Pd3InO6 [Cmmm] | r2SCAN | ε_2 at 0.5 eV excluding the intraband (Drude) term: 11 | ε_2 at 0.75 eV excluding the intraband (Drude) term: 4.1 | ε_2 at 1 eV excluding the intraband (Drude) term: 3.0 | ε_2 at 1.25 eV excluding the intraband (Drude) term: 2.3 | ε_2 at 1.5 eV excluding the intraband (Drude) term: 3.4 | ε_2 at 2 eV excluding the intraband (Drude) term: 11
Y2Ni3GaGe4 [P-4m2] | r2SCAN | ε_2 at 3 eV excluding the intraband (Drude) term: 14 | ε_2 at 5 eV excluding the intraband (Drude) term: 13
HoAuGe [P63mc] | r2SCAN | ε_2 at 0.5 eV excluding the intraband (Drude) term: 13 | ε_2 at 0.75 eV excluding the intraband (Drude) term: 14 | ε_2 at 1 eV excluding the intraband (Drude) term: 11 | ε_2 at 1.25 eV excluding the intraband (Drude) term: 13 | ε_2 at 1.5 eV excluding the intraband (Drude) term: 16 | ε_2 at 2 eV excluding the intraband (Drude) term: 31
Ba2SrAl2Sn2 [Immm] | r2SCAN | ε_2 at 3 eV excluding the intraband (Drude) term: 13 | ε_2 at 5 eV excluding the intraband (Drude) term: 4.9
Pd4BiAs3 [Imm2] | r2SCAN | ε_2 at 3 eV excluding the intraband (Drude) term: 14 | ε_2 at 5 eV excluding the intraband (Drude) term: 7.3
LaPt3Ge [I4mm] | r2SCAN | ε_2 at 3 eV excluding the intraband (Drude) term: 14 | ε_2 at 5 eV excluding the intraband (Drude) term: 7.3
La4As3Se [Pmmm] | r2SCAN+rVV10 | ε_2 at 3 eV excluding the intraband (Drude) term: 7.0 | ε_2 at 5 eV excluding the intraband (Drude) term: 7.5
HfZr2Ir3 [Immm] | r2SCAN | ε_2 at 3 eV excluding the intraband (Drude) term: 17 | ε_2 at 5 eV excluding the intraband (Drude) term: 16